Computed values

* Ta3ZrW2 (P4/mmm, #123): optB86b-vdW volume 17.8 Å³ per atom